Crystal, System, Functional, Remark, Energy of adsorption (negative = exothermic) [eV]
SiBr2 adsorbed on the Si-terminated C54-TiSi2(111) surface precovered with 17.6 Si atoms/nm², 1.36 nm² surface supercell, r2SCAN+rVV10//rev-vdW-DF2, the same calculation in rev-vdW-DF2 missed its lab check on clean surfaces; the surface itself rearranges; the layer rearranges into a lower form than its reference; the layer has a lower arrangement that the search missed; the search may have missed a lower arrangement of the layer, -3.17